DFT results

1. milotaite (PdSbSe): r2SCAN+rVV10 magnetization M 0.00 μB/atom